Al<sub>5</sub>N<sub>2</sub>PSbAs in Cm; SevenNet-l3i5 (machine-learned potential) (remark: doubtful: the cell and its end members may not have kept one structure); excess enthalpy over a mechanical mixture of Imm2 Al<sub>5</sub>N<sub>2</sub>PAs<sub>2</sub> and Imm2 Al<sub>5</sub>N<sub>2</sub>PSb<sub>2</sub> 8.807 meV/atom